ScPdAs [F-43m] by r2SCAN, of the electrons alone, at long wavelengths → birefringence δ 0.000, refractive index (RI) 4.051